compound & symmetry & system & method & F-Zn bond distance at the defect site [angstrom] \\
\hline
wurtzite GaN & P63mc & Zn on Ga's site next to interstitial F, charge -1, Cs symmetry & RPBE at r2SCAN's lattice & 1.990 \\